First-principles data

Compound	System	Theory	Remark	Result
OH-terminated amorphous HfO<sub>2</sub> (6.7 OH nm⁻²)	reaction HfCl4 → HfCl3* + Cl* at a full inhibitor layer of 1,2,4-triazole (bound by triazole + OH* → C2H2N3* + H2O; 4.2 per nm²), 1.19 nm² of surface per supercell	r²SCAN+rVV10	not checked against measurements; one patch of a glass that a learned potential made	transition-state energy relative to the separated reactants 0.72 eV; activation barrier relative to the adsorbed state 2.12 eV; change in transition-state energy due to the inhibitor (inhibited − uninhibited, most favorable site on each) 3.00 eV; ΔE<sub>rxn</sub> (separated reactants → adsorbed products) -0.23 eV
Si0.5Ge0.5(100)-(2×1), with one Cl on each dimer atom	reaction PH2(tBu) → PH(tBu)* + H* (PH2(tBu) = (tert-butyl)phosphine), 1.22 nm² cell	r²SCAN+rVV10	this method missed its lab check on barriers; one random arrangement of the alloy	transition-state energy relative to the separated reactants 0.73 eV